Simulation summary

When Al6P2AsSb3 in P3m1 (+3% biaxial strain parallel to (11-20)) is calculated with r2SCAN+D3(BJ), the strain energy E_s is 19.93 meV atom⁻¹ and the average in-plane stress (σ_xx + σ_yy)/2 (tensile > 0) is 4.163 GPa.
When Zn2HgCdTe4 in Cm (+2% strain applied along the [100] axis) is calculated with DFT (LDA), the strain energy E_s is 2.469 meV atom⁻¹ and the σ_uniaxial (tensile > 0) is 1.309 GPa.
When SnSiGe2 in P3m1 (+3% biaxial strain parallel to (0001)) is calculated with GFN1-xTB (tight binding), the strain energy E_s is 16.37 meV atom⁻¹ and the average in-plane stress (σ_xx + σ_yy)/2 (tensile > 0) is 3.262 GPa.
We ran MS1 on BiAlO3 in C2/m (+2% biaxial (001) strain at constant perpendicular cell length) and found that its strain energy E_s is 6.967 meV atom⁻¹ and its average in-plane stress (σ_xx + σ_yy)/2 (tensile > 0) is 4.794 GPa.
When ZrGe2O6 in P-31m (shear strain of +6.75% between the [11-20] and [0001] directions) is calculated with rigid-ion Morse (force field), the strain energy E_s is 27.06 meV atom⁻¹ and the shear stress σ_s is 12.43 GPa.
We ran DFT-r2SCAN on 3R-GaAgO2 (-2% strain applied along the [0001] axis) and found that its strain energy E_s is 6.337 meV atom⁻¹ and its σ_uniaxial (tensile > 0) is -8.475 GPa.
When FeV3Nb2 in R-3m (-1.5% biaxial strain parallel to (0001)) is calculated with SevenNet-l3i5 (machine-learned potential), the strain energy E_s is 4.410 meV atom⁻¹ and the average in-plane stress (σ_xx + σ_yy)/2 (tensile > 0) is -3.224 GPa.
We ran DFT-r2SCAN on AlCuTe2 in I-42d (+1.5% biaxial strain parallel to (100)) and found that its strain energy E_s is 2.810 meV atom⁻¹ and its average in-plane stress (σ_xx + σ_yy)/2 (tensile > 0) is 1.079 GPa.
We ran DFT (LDA) on SnAgSb in F-43m (+1.5% strain applied along the [001] axis) and found that its strain energy E_s is 0.563 meV atom⁻¹ and its σ_uniaxial (tensile > 0) is 0.711 GPa.
When Ga4TeS3 in P3m1 (-0.75% biaxial strain parallel to (0001)) is calculated with PET-MAD-S 1.6+D3(BJ) (machine-learned potential), the strain energy E_s is 0.988 meV atom⁻¹ and the average in-plane stress (σ_xx + σ_yy)/2 (tensile > 0) is -0.920 GPa.
We ran DFT-r2SCAN on cristobalite-type BAsO4 (+1.2% biaxial strain parallel to (110)) and found that its strain energy E_s is 1.056 meV atom⁻¹ and its average in-plane stress (σ_xx + σ_yy)/2 (tensile > 0) is 1.625 GPa.
When RhNiF6 in R-3 (+2.4% biaxial (0001) strain at constant perpendicular cell length) is calculated with PET-OMat-S (machine-learned potential), the strain energy E_s is 2.495 meV atom⁻¹ and the average in-plane stress (σ_xx + σ_yy)/2 (tensile > 0) is 1.300 GPa.